Ti6InBi intermetallic [Pm-3, cubic] was studied in r²SCAN, where its G equals 61 GPa and its Young's modulus (Y) equals 154 GPa. Hg2AgBSe4 [I-42m, tetragonal] (carriers: holes, per-atom: 0.1) was studied in r²SCAN, where its r2SCAN T_c for p-type doping of 0.1 holes per atom equals 0.3 K, its T_c (anisotropic, r2SCAN, 0.1 holes/atom) equals 0.4 K, its e-ph coupling parameter for 0.1 doped holes per atom using the r²SCAN functional equals 0.40 and its logarithmic average phonon frequency ω_log at 0.1 holes per atom in r2SCAN equals 8.7 meV. LT-Mo2ZrO8 was studied in r²SCAN with the gap of HSE06, with independent particles, where its extinction coefficient k of the film at 532 nm equals 0.00 and its film RI at 532 nm equals 1.98. Within r²SCAN, the Al3O3N(01-12) surface [R-3m, rhombohedral] (remark: may be polar) is found to have a surface energy of 1.98 J/m^2. The (112) surface of scheelite-type BaWO4 [I41/a] was studied in r²SCAN, where its surface energy equals 0.53 J/m^2. calcite-type LuBO3 was studied in Boltzmann equation in r²SCAN, where its proportion of κ_L due to wave-like phonon tunnelling at 300 K (Boltzmann equation, r2SCAN) equals 2.55 %, its κ_L,max/κ_L,min at 300 K (r2SCAN, BTE) equals 1.10, its lowest directional κ_L at 300 K (r2SCAN) equals 8.59 W/m·K, its average frequency-normalised phonon linewidth at 300 K (Boltzmann transport, r2SCAN) equals 1.66 % and its average lattice thermal conductivity at 300 K from the Boltzmann transport equation with r2SCAN equals 8.87 W/m·K. Zn2Sc2O5 (zinc scandium oxide) [R3m, rhombohedral] was studied in r²SCAN, where its a-axis lattice thermal conductivity at 300 K (r2SCAN, phonon BTE) equals 11.79 W/m·K, its κ_L along b at 300 K (r2SCAN, phonon BTE) equals 11.79 W/m·K, its κ_L,c(300 K) from DFT (r2SCAN) + phonon BTE equals 8.13 W/m·K, its mean free path above which phonons carry half of the heat at 300 K (Boltzmann transport, r²SCAN) equals 32.6 nm, its average lattice thermal conductivity κ_L at 300 K without isotope scattering (Boltzmann transport equation, r2SCAN) equals 10.75 W/m·K and its 4-phonon to total scattering rate ratio for heat-carrying modes (phonon BTE, r2SCAN, 300 K) equals 8.8 %. The (110) face of PbZrO4 (lead zirconium oxide) [P2/c, monoclinic] was studied in r²SCAN, where its surface energy equals 1.16 J/m^2.